With a collision-limit estimate on PBE0-D3(BJ), we obtain for the gas-phase reaction Zr(MeCp)Br3 → Zr(MeCp)Br2 + Br (remark: not checked against measurements) an upper bound on log10(k∞/s⁻¹) at 200 °C of -25.6, an upper bound on log10(k∞/s⁻¹) at 300 °C of -18.1 and an upper bound on log10(k∞/s⁻¹) at 400 °C of -12.8. With a collision-limit estimate on ωB97M(2)//PBE0-D3(BJ), we obtain for the gas-phase reaction AsCl2(OMe) → AsCl2 + OMe (remark: not checked against measurements) an upper bound on log10(k∞/s⁻¹) at 200 °C of -16.1, an upper bound on log10(k∞/s⁻¹) at 300 °C of -10.0 and an upper bound on log10(k∞/s⁻¹) at 400 °C of -5.8. Calculations on the gas-phase reaction [Lu(NMe2)3]2 → 2 Lu(NMe2)3 with a collision-limit estimate on r2SCAN-D4//PBE0-D3(BJ) (remark: not checked against measurements) yield an upper bound on log10(k∞/s⁻¹) at 200 °C of -10.8, an upper bound on log10(k∞/s⁻¹) at 300 °C of -5.5 and an upper bound on log10(k∞/s⁻¹) at 400 °C of -1.8. Calculations on the gas-phase reaction Ru(EtCp)Et(CO)2 → RuEt(CO)2 + EtCp with a collision-limit estimate on PBE0-D3(BJ) (remark: not checked against measurements) yield an upper bound on log10(k∞/s⁻¹) at 200 °C of -17.8, an upper bound on log10(k∞/s⁻¹) at 300 °C of -11.0 and an upper bound on log10(k∞/s⁻¹) at 400 °C of -6.2. With a collision-limit estimate on ωB97M-V//PBE0-D3(BJ), we obtain for the gas-phase reaction AlCl3(AsH3) → AlCl3 + AsH3 (remark: not checked against measurements) an upper bound on log10(k∞/s⁻¹) at 200 °C of 10.6, an upper bound on log10(k∞/s⁻¹) at 300 °C of 11.7 and an upper bound on log10(k∞/s⁻¹) at 400 °C of 12.5. Calculations on the gas-phase reaction Mg(OEt)2 → Mg(OEt) + OEt with a collision-limit estimate on CCSD(T)//PBE0-D3(BJ) (remark: not checked against measurements) yield an upper bound on log10(k∞/s⁻¹) at 200 °C of -25.3, an upper bound on log10(k∞/s⁻¹) at 300 °C of -17.6 and an upper bound on log10(k∞/s⁻¹) at 400 °C of -12.1. With a collision-limit estimate on ωB97M-V//PBE0-D3(BJ), we obtain for the gas-phase reaction Fe(dmamp)2 → Fe(dmamp) + dmamp (dmamp: 1-dimethylamino-2-methyl-2-propoxo) (remark: not checked against measurements; the functionals disagree widely; a ground state's spin is unsure) an upper bound on log10(k∞/s⁻¹) at 200 °C of -31.0, an upper bound on log10(k∞/s⁻¹) at 300 °C of -21.8 and an upper bound on log10(k∞/s⁻¹) at 400 °C of -15.3. Calculations on the gas-phase reaction Si(NMe2)3(SH) → Si(NMe2)3 + SH with a collision-limit estimate on r2SCAN-D4//PBE0-D3(BJ) (remark: not checked against measurements) yield an upper bound on log10(k∞/s⁻¹) at 200 °C of -23.1, an upper bound on log10(k∞/s⁻¹) at 300 °C of -15.8 and an upper bound on log10(k∞/s⁻¹) at 400 °C of -10.8. Calculations on the gas-phase reaction WO2(OEt)2 → WO2(OEt) + OEt with a collision-limit estimate on PBE0-D3(BJ) (remark: not checked against measurements) yield an upper bound on log10(k∞/s⁻¹) at 200 °C of -27.5, an upper bound on log10(k∞/s⁻¹) at 300 °C of -19.2 and an upper bound on log10(k∞/s⁻¹) at 400 °C of -13.4. With a collision-limit estimate on ωB97M-V//PBE0-D3(BJ), we obtain for the gas-phase reaction [WH5]2 → 2 WH5 (remark: not checked against measurements; unsure, as CCSD(T) disagrees) an upper bound on log10(k∞/s⁻¹) at 200 °C of -18.9, an upper bound on log10(k∞/s⁻¹) at 300 °C of -12.2 and an upper bound on log10(k∞/s⁻¹) at 400 °C of -7.5. With a collision-limit estimate on CCSD(T)//PBE0-D3(BJ), we obtain for the gas-phase reaction GeMe3(SiH3) → GeMe3 + SiH3 (remark: not checked against measurements) an upper bound on log10(k∞/s⁻¹) at 200 °C of -15.7, an upper bound on log10(k∞/s⁻¹) at 300 °C of -9.8 and an upper bound on log10(k∞/s⁻¹) at 400 °C of -5.6. With a collision-limit estimate on ωB97M-V//PBE0-D3(BJ), we obtain for the gas-phase reaction Ta(CF3)F4 → TaF4 + CF3 (remark: not checked against measurements) an upper bound on log10(k∞/s⁻¹) at 200 °C of -9.6, an upper bound on log10(k∞/s⁻¹) at 300 °C of -4.6 and an upper bound on log10(k∞/s⁻¹) at 400 °C of -1.2. Calculations on the gas-phase reaction HfCpMe3 → HfCpMe2 + Me with a collision-limit estimate on ωB97M(2)//PBE0-D3(BJ) (remark: not checked against measurements) yield an upper bound on log10(k∞/s⁻¹) at 200 °C of -17.4, an upper bound on log10(k∞/s⁻¹) at 300 °C of -11.0 and an upper bound on log10(k∞/s⁻¹) at 400 °C of -6.6. Calculations on the gas-phase reaction ZrCl3(OPh) → ZrCl3 + OPh with a collision-limit estimate on PBE0-D3(BJ) (remark: not checked against measurements) yield an upper bound on log10(k∞/s⁻¹) at 200 °C of -26.0, an upper bound on log10(k∞/s⁻¹) at 300 °C of -18.2 and an upper bound on log10(k∞/s⁻¹) at 400 °C of -12.8. With a collision-limit estimate on ωB97M(2)//PBE0-D3(BJ), we obtain for the gas-phase reaction AlCl2(O2CH) → AlCl2 + O2CH (remark: not checked against measurements) an upper bound on log10(k∞/s⁻¹) at 200 °C of -43.1, an upper bound on log10(k∞/s⁻¹) at 300 °C of -32.2 and an upper bound on log10(k∞/s⁻¹) at 400 °C of -24.5. Calculations on the gas-phase reaction Si2Cl6 → Si(SiCl3)Cl2 + Cl with a collision-limit estimate on PBE0-D3(BJ) (remark: not checked against measurements) yield an upper bound on log10(k∞/s⁻¹) at 200 °C of -30.1, an upper bound on log10(k∞/s⁻¹) at 300 °C of -21.7 and an upper bound on log10(k∞/s⁻¹) at 400 °C of -15.8. With a collision-limit estimate on ωB97M(2)//PBE0-D3(BJ), we obtain for the gas-phase reaction Ti(NMe2)3(OSiH3) → Ti(NMe2)2(OSiH3) + NMe2 (remark: not checked against measurements) an upper bound on log10(k∞/s⁻¹) at 200 °C of -16.7, an upper bound on log10(k∞/s⁻¹) at 300 °C of -10.3 and an upper bound on log10(k∞/s⁻¹) at 400 °C of -5.7. Calculations on the gas-phase reaction Mo(CO)5(py) → Mo(CO)4(py) + CO (py: pyridine) with a collision-limit estimate on CCSD(T)//PBE0-D3(BJ) (remark: not checked against measurements) yield an upper bound on log10(k∞/s⁻¹) at 200 °C of 2.9, an upper bound on log10(k∞/s⁻¹) at 300 °C of 5.7 and an upper bound on log10(k∞/s⁻¹) at 400 °C of 7.6. With a collision-limit estimate on PBE0-D3(BJ), we obtain for the gas-phase reaction Cr(Me-amd)3 → Cr(Me-amd)2 + Me-amd (Me-amd: N,N'-dimethylacetamidinato) (remark: not checked against measurements) an upper bound on log10(k∞/s⁻¹) at 200 °C of -9.5, an upper bound on log10(k∞/s⁻¹) at 300 °C of -4.4 and an upper bound on log10(k∞/s⁻¹) at 400 °C of -0.8. Calculations on the gas-phase reaction LaF3 → LaF2 + F with a collision-limit estimate on CCSD(T)//PBE0-D3(BJ) (remark: not checked against measurements) yield an upper bound on log10(k∞/s⁻¹) at 200 °C of -53.9, an upper bound on log10(k∞/s⁻¹) at 300 °C of -41.6 and an upper bound on log10(k∞/s⁻¹) at 400 °C of -32.9. Calculations on the gas-phase reaction [Ag(NMe2)]2 → 2 Ag(NMe2) with a collision-limit estimate on PBE0-D3(BJ) (remark: not checked against measurements) yield an upper bound on log10(k∞/s⁻¹) at 200 °C of -0.9, an upper bound on log10(k∞/s⁻¹) at 300 °C of 2.6 and an upper bound on log10(k∞/s⁻¹) at 400 °C of 5.1. Calculations on the gas-phase reaction Co(CO)2(NO)(PMe3) → Co(CO)(NO)(PMe3) + CO with a collision-limit estimate on PBE0-D3(BJ) (remark: not checked against measurements; the functionals disagree widely) yield an upper bound on log10(k∞/s⁻¹) at 200 °C of 1.7, an upper bound on log10(k∞/s⁻¹) at 300 °C of 4.7 and an upper bound on log10(k∞/s⁻¹) at 400 °C of 6.8. Calculations on the gas-phase reaction Mo(NtBu)2(NMe2)2 → Mo(NtBu)2(NMe2) + NMe2 with a collision-limit estimate on ωB97M-V//PBE0-D3(BJ) (remark: not checked against measurements) yield an upper bound on log10(k∞/s⁻¹) at 200 °C of -12.8, an upper bound on log10(k∞/s⁻¹) at 300 °C of -7.0 and an upper bound on log10(k∞/s⁻¹) at 400 °C of -3.0. Calculations on the gas-phase reaction SnH3(tBu) → SnH3 + tBu with a collision-limit estimate on ωB97M(2)//PBE0-D3(BJ) (remark: not checked against measurements) yield an upper bound on log10(k∞/s⁻¹) at 200 °C of -8.6, an upper bound on log10(k∞/s⁻¹) at 300 °C of -3.8 and an upper bound on log10(k∞/s⁻¹) at 400 °C of -0.4. With a collision-limit estimate on ωB97M-V//PBE0-D3(BJ), we obtain for the gas-phase reaction Ru(chd)(CO)3 → Ru(CO)3 + chd (chd: 1,3-cyclohexadiene) (remark: not checked against measurements) an upper bound on log10(k∞/s⁻¹) at 200 °C of -9.1, an upper bound on log10(k∞/s⁻¹) at 300 °C of -3.9 and an upper bound on log10(k∞/s⁻¹) at 400 °C of -0.2. With a collision-limit estimate on r2SCAN-D4//PBE0-D3(BJ), we obtain for the gas-phase reaction AsPhCl2 → AsCl2 + Ph (remark: not checked against measurements) an upper bound on log10(k∞/s⁻¹) at 200 °C of -11.1, an upper bound on log10(k∞/s⁻¹) at 300 °C of -5.8 and an upper bound on log10(k∞/s⁻¹) at 400 °C of -2.1. Calculations on the gas-phase reaction [V(OMe)4]2 → 2 V(OMe)4 with a collision-limit estimate on PBE0-D3(BJ) (remark: not checked against measurements; a ground state's spin is unsure) yield an upper bound on log10(k∞/s⁻¹) at 200 °C of 10.9 and an upper bound on log10(k∞/s⁻¹) at 300 °C of 12.5. Calculations on the gas-phase reaction WCl3(OiPr)3 → WCl2(OiPr)3 + Cl with a collision-limit estimate on ωB97M-V//PBE0-D3(BJ) (remark: not checked against measurements; the functionals disagree widely) yield an upper bound on log10(k∞/s⁻¹) at 200 °C of -13.1, an upper bound on log10(k∞/s⁻¹) at 300 °C of -7.8 and an upper bound on log10(k∞/s⁻¹) at 400 °C of -4.0. Calculations on the gas-phase reaction BiH2(SiH3) → BiH2 + SiH3 with a collision-limit estimate on PBE0-D3(BJ) (remark: not checked against measurements) yield an upper bound on log10(k∞/s⁻¹) at 200 °C of -6.5, an upper bound on log10(k∞/s⁻¹) at 300 °C of -2.4 and an upper bound on log10(k∞/s⁻¹) at 400 °C of 0.5. Calculations on the gas-phase reaction Ni(CO)3(PH3) → Ni(CO)2(PH3) + CO with a collision-limit estimate on ωB97M-V//PBE0-D3(BJ) (remark: not checked against measurements; unsure, as CCSD(T) disagrees) yield an upper bound on log10(k∞/s⁻¹) at 200 °C of 7.2, an upper bound on log10(k∞/s⁻¹) at 300 °C of 9.2 and an upper bound on log10(k∞/s⁻¹) at 400 °C of 10.5. With a collision-limit estimate on CCSD(T)//PBE0-D3(BJ), we obtain for the gas-phase reaction SiMe3(OH) → SiMe2(OH) + Me (remark: not checked against measurements) an upper bound on log10(k∞/s⁻¹) at 200 °C of -24.1, an upper bound on log10(k∞/s⁻¹) at 300 °C of -16.7 and an upper bound on log10(k∞/s⁻¹) at 400 °C of -11.4. Calculations on the gas-phase reaction Ga(EtCp) → Ga + EtCp with a collision-limit estimate on r2SCAN-D4//PBE0-D3(BJ) (remark: not checked against measurements) yield an upper bound on log10(k∞/s⁻¹) at 200 °C of -19.9, an upper bound on log10(k∞/s⁻¹) at 300 °C of -13.4 and an upper bound on log10(k∞/s⁻¹) at 400 °C of -8.9.